{"compound": "Rh(cyclo[C(CH2)CHCHCHCH])(chd) adsorbed on Rh(111)", "system": "chd: 1,3-cyclohexadiene", "method": "rev-vdW-DF2", "shortest adsorbate-surface Rh-Rh bond length [Å]": 2.46, "shortest C–Rh bond length between adsorbate and surface [Å]": 2.16, "largest Rh-C bond length inside the adsorbate [Å]": 2.20, "largest C-C bond length inside the adsorbate [Å]": 1.53}